DFT results

With r2SCAN+rVV10, harmonic, we obtain for rhombohedral Y$_2$N (R$\bar{3}$m) a lowest phonon among the waves that double the cell (negative if imaginary) by r2SCAN of 41 cm⁻¹, a highest phonon at Γ without the LO shift by r2SCAN of 384 cm⁻¹, a lowest optical phonon at Γ (negative if imaginary) by r2SCAN of 137 cm⁻¹, a mean phonon frequency by r2SCAN of 225 cm⁻¹, a zero-point energy by r2SCAN of 41.9 meV per atom and a ratio of the lowest phonon gap's upper edge to its lower (1 if there is no gap) by r2SCAN of 1.38.

Calculations on monoclinic Mn$_{10}$Co$_3$N$_{13}$ (C2/m) with r2SCAN, harmonic yield a lowest phonon among the waves that double the cell (negative if imaginary) by r2SCAN of 58 cm⁻¹ and a harmonic heat capacity per volume at 298 K by r2SCAN of 3.81 MJ/(m³·K).